{"compound": "interfacial Si dangling bond (O₂Si back-bonds) at the Si(111)/SiO2 interface", "system": "1.4 Å into a-SiO2 from interface 1, EF = E_VBM(Si), H2 molecule reference", "method": "HISS", "remark": "one site in one model; not checked against measurements", "E_form(q = +1) with respect to the H-passivated site [eV]": 0.84, "E_form(q = 0) with respect to the H-passivated site [eV]": 1.64, "E_form(q = -1) with respect to the H-passivated site [eV]": 3.67}
{"compound": "vacancy-compensated Y-doped Pca2₁ Hf0.5Zr0.5O2, Y on 6.25% of cation sites and vacancies on 1.56% of O sites", "system": "ε_biax = +2%, (111) film, one Hf15Zr15Y2O63 SQS, monodomain, axes: 1 long, 3 along P (P = 0 in fluorite)", "method": "r2SCAN+rVV10", "clamped-ion piezoelectric constant e33 [C/m2]": 0.57, "e33, ionic part [C/m2]": -1.90, "clamped-ion elastic stiffness C33 [GPa]": 413}
{"compound": "amorphous multicomponent oxide with In, Ga and Zn cations in a mole ratio of 2:1:2", "system": "Ga atom (neighbours O at 1.85, 1.85, 1.86 and 1.92 Å; nearest metal Zn at 3.03 Å; 2.94 Å from the defect) at interstitial H (charge 0; as H on metal; nearest metals Zn at 1.7 Å, Zn at 2.8 Å, Ga at 2.9 Å, In at 3.2 Å and In at 3.3 Å)", "method": "LAK on r2SCAN geometries", "remark": "a learned potential made the glass; the structure isn't a minimum in HSE06; this form is never the stable one in HSE06", "local s spin magnetization inside the PAW sphere [electrons]": -0.001, "p-orbital spin population in the atom's PAW sphere [electrons]": -0.002, "on-site d spin population (PAW sphere) [electrons]": 0.000}
{"compound": "gaseous CH3CHNNNHCH(CH3)2", "method": "ωB97M-V//ωB97X-D3(BJ)", "remark": "not checked against measurements", "adiabatic electron affinity EA_ad [eV]": 0.63}
{"compound": "Ca2Zn3Sn6", "space_group": "Cmcm, no. 63", "system": "at the r2SCAN equilibrium geometry, lattice constants ordered c < a < b", "method": "DFT-HSE06", "ρ₀λ product along a (constant mean free path approximation) [×10⁻¹⁶ Ω m²]": 28.3, "resistivity–mean free path product for transport along b, constant-λ approximation [×10⁻¹⁶ Ω m²]": 52.7, "ρλ along the c axis at constant λ [×10⁻¹⁶ Ω m²]": 27.1, "resistivity times electron mean free path (same λ for all states, from the directional mean of the conductivity) [×10⁻¹⁶ Ω m²]": 32.9}
{"compound": "SiH4 on unpassivated TiC(100)", "system": "intact molecule, surface coverage 0.82 nm^-2", "method": "vdW-DF2", "remark": "at best metastable, as a reacted form is lower in r2SCAN+rVV10", "closest bonding distance of adsorbate Si to surface C [Å]": 1.88}
{"compound": "a-Cu80O20", "system": "quenched from the melt", "method": "r2SCAN on PBEsol geometries", "remark": "a learned potential made the glass", "approx. PDOS_Cu(EF)/ΣPDOS(EF) [%]": 85, "approx. PDOS_O(EF)/ΣPDOS(EF) [%]": 15}
{"compound": "gaseous methyl isocyanide (CNMe)", "system": "N atom (bonded to 2 C), free molecule", "method": "RPBE ΔSCF on r2SCAN+rVV10 geometries", "N 1s photoelectron peak position on a vacuum-referenced binding-energy scale calibrated with one experimental line [eV]": 406.53, "N 1s binding energy shift relative to N bonded to 3 H in gas-phase NH3 [eV]": 1.01}
{"compound": "p-OSG (SiCOH) with 2 CH3 per 3 Si (cell composition Si27C18O45H54)", "system": "reaction Si-O + H2 → Si-H + H-O of one molecule with one Si-O bond, in the transition state, for a 1.63 Å bond chosen as representative, where the Si under attack is bound to 3 O and 1 C and the departing O to 2 Si at 133° to the bond", "method": "r2SCAN+rVV10", "remark": "the glass is a bond-switching model", "Bader charge on the attacked Si atom [e]": 3.06, "partial charge (Bader) on the leaving O [e]": -1.53, "Bader charge on the attacking H atom of the molecule [e]": -0.59, "net atomic charge of the transferred H from Bader analysis [e]": 0.53}
{"compound": "disordered RuO2 on Ru(0001) with an OH density of 3.8 nm⁻² (ruthenium native-oxide model)", "system": "reaction O-H* + Hf(NMe2)4 → O-Hf(NMe2)3* + HNMe2 (Hf(NMe2)4 = tetrakis(dimethylamido)hafnium) at a full inhibitor layer of (dimethylamino)trimethylsilane (bound by SiMe3(NMe2) + H* → SiC3H9* + C2H7N; 2.5 per nm²), less one molecule per cell,, in-plane cell area 1.57 nm²", "method": "r2SCAN+rVV10", "remark": "one patch of a glass that a learned potential made", "H–N distance between the reacting atoms in the transition state [Å]": 1.34, "Hf–O distance between the reacting atoms in the transition state [Å]": 2.10, "O–H distance between the reacting atoms in the transition state [Å]": 1.19, "Hf–N distance between the reacting atoms in the transition state [Å]": 2.35}
{"compound": "wurtzite GaN with Sr on 12.5% of the cation sites and Ge on 12.5% of the cation sites", "system": "stress-free, one quasi-random Ga36Sr6Ge6N48 cell, single domain", "method": "DFT-HSE06", "remark": "not checked against measurements", "e33 [C/m2]": 0.65, "e31 [C/m2]": -0.30, "e15 [C/m2]": -0.30, "e31,f piezoelectric coefficient of a substrate-clamped film [C/m2]": -0.50}
{"compound": "isolated neutral Sr–Mo atom pair", "system": "state: lowest found, energy reference: free atoms", "method": "scalar-relativistic Hartree-Fock", "remark": "not checked against measurements", "pair potential V(r) at r = 0.3 Å [eV]": 9820.7, "pair potential V(r) at r = 0.4 Å [eV]": 4668.7, "pair potential V(r) at r = 0.45 Å [eV]": 3347.3, "pair potential V(r) at r = 0.5 Å [eV]": 2388.2, "pair potential V(r) at r = 0.6 Å [eV]": 1317.0, "pair potential V(r) at r = 0.7 Å [eV]": 793.3}
{"compound": "amorphous Si3N4 with 4.3×10¹⁴ cm⁻² NH2 and 4.3×10¹⁴ cm⁻² NH", "system": "MoO2Cl2 adsorbed on a full inhibitor layer of 1,2,4-triazole (bound by triazole + NH2* → C2H2N3* + NH3; 3.4 per nm²), less one molecule per cell,, in-plane cell area 1.16 nm²", "method": "ωB97M-V//r2SCAN+rVV10", "remark": "not checked against measurements; one patch of a glass that a learned potential made; the slab has a lower form", "non-dissociative adsorption energy (negative if bound) [eV]": -1.57}
{"compound": "substrate-free Hf0.5Zr0.5O2 film 6 cation layers thick, cut parallel to the (110) plane of the tetragonal P42/nmc crystal", "system": "orientation given in the axes of a 3.6 × 3.6 × 5.2 Å cell, Hf planes alternating with Zr planes, 1 HCl per surface, in-plane cell area 26 Å²", "method": "LDA on r2SCAN+rVV10 geometries", "remark": "not checked against measurements; it may have no barrier to the lower form; sensitive to the arrangement of H; only metastable", "size of the vacuum-level shift from one face to the other [eV]": 0.01}
{"compound": "gaseous GaMe2(NMe2)", "system": "name: (dimethylamido)dimethylgallium", "method": "binary-encounter-Bethe (BEB) theory on Hartree-Fock orbitals with an ωB97M-V threshold", "remark": "not checked against measurements", "total electron impact ionisation cross-section at 8 eV [Å²]": 0.0215, "total electron impact ionisation cross-section at 10 eV [Å²]": 0.425, "total electron impact ionisation cross-section at 12 eV [Å²]": 1.01, "total electron impact ionisation cross-section at 15 eV [Å²]": 2.31, "total electron impact ionisation cross-section at 20 eV [Å²]": 6.04, "total electron impact ionisation cross-section at 30 eV [Å²]": 11.4}
{"compound": "isolated neutral Si–Lu atom pair", "system": "lowest-energy electronic state found", "method": "scalar-relativistic r2SCAN", "energy separation of the two lowest-lying electronic configurations found at an internuclear distance of 0.25 Å [eV]": 0.85, "energy separation of the two lowest-lying electronic configurations found at an internuclear distance of 0.3 Å [eV]": 0.22, "energy separation of the two lowest-lying electronic configurations found at an internuclear distance of 0.35 Å [eV]": 0.53, "energy separation of the two lowest-lying electronic configurations found at an internuclear distance of 0.6 Å [eV]": 0.33, "energy separation of the two lowest-lying electronic configurations found at an internuclear distance of 0.7 Å [eV]": 0.63, "energy separation of the two lowest-lying electronic configurations found at an internuclear distance of 0.8 Å [eV]": 0.27}
{"compound": "gaseous CFCl", "system": "name: chlorofluoromethylene", "method": "r2SCAN-D4//ωB97X-D3(BJ)", "adiabatic ionization energy [eV]": 9.83}
{"compound": "the gas-phase reaction TiCl3(NEt2) → TiCl3(NHEt) + C2H4", "method": "PBE0-D3(BJ)", "remark": "not checked against measurements", "single-step enthalpy barrier at 298 K [kJ mol⁻¹]": 288.1, "activation entropy ΔS‡ at T = 298 K and p = 1 bar for a single step [J/(mol K)]": 6}
{"compound": "monoclinic HfO2", "space_group": "P2_1/c, no. 14", "system": "Vac_O-In_Hf pair, O sublattice position coordinated by 3 Hf atoms, mean separation 2.08 Å, total spin magnetization 0 μB (charge state -1), 1 μB (charge state -2)", "method": "HISS", "remark": "such barriers missed their lab check, and real ones can be far lower", "classical electron-capture energy barrier from the crossing of the configuration-coordinate curves, initial charge -1 [eV]": 0.08, "ΔEb for e⁻ capture (Marcus), initial charge state -1 [eV]": 0.08}
{"compound": "bare Ru(0001)", "system": "reaction HfI4 → HfI3* + I* at a full inhibitor layer of (dimethylamino)trimethylsilane (bound by SiMe3(NMe2) → SiC5H14N* + ½ H2; 1.9 per nm²), 1.57 nm² cell", "method": "rev-vdW-DF2//r2SCAN+rVV10", "remark": "not checked against measurements; other bonds change too; the inhibitors move aside, over an unknown barrier", "ΔE_rxn (separated reactants → adsorbed products) [eV]": -3.18}
{"compound": "N interstitial at the Σ3 (112)[1-10] symmetric tilt grain boundary in CsCl-type RhAl", "system": "areal solute density 1/0.87 nm⁻²", "method": "DFT-r2SCAN", "remark": "not checked against measurements", "free-surface minus interface segregation energy per solute atom (Rice-Wang, negative = embrittling), with the most stable site on either fracture surface [eV]": -0.58, "change in work of separation per unit area (solute at its most stable site on either fracture surface) [J/m^2]": -0.11, "E_seg^FS (interstitial in bulk RhAl → lowest-energy site on either fracture surface, negative = bound) [eV]": -2.65}
{"compound": "the gas-phase reaction TeH(OtBu) → TeH(OH) + Me2C=CH2", "method": "PBE0-D3(BJ)", "imaginary frequency of the transition state (absolute value) [1/cm]": 1390, "C-H distance of the breaking bond at the TS [Å]": 1.306, "O-C distance of the breaking bond at the TS [Å]": 2.104, "internuclear distance of the partially formed O-H bond in the activated complex [Å]": 1.307}
{"compound": "gas-phase dissociative ionization e⁻ + GeMe3(dmae) → GeMe3 + dmae⁺ (rearranged) + 2 e⁻", "system": "dmae: 2-dimethylaminoethoxo", "method": "r2SCAN-D4//ωB97X-D3(BJ)", "remark": "not checked against measurements", "0 K thermochemical limit for the reaction [eV]": 8.78}
{"compound": "an isolated pair of neutral Zn and Y atoms", "system": "lowest electronic state found, head-on collision, by centre-of-mass energy", "method": "scalar-relativistic LDA", "remark": "not checked against measurements", "r_min at 1000 eV [Å]": 0.606, "r_min at 3000 eV [Å]": 0.424}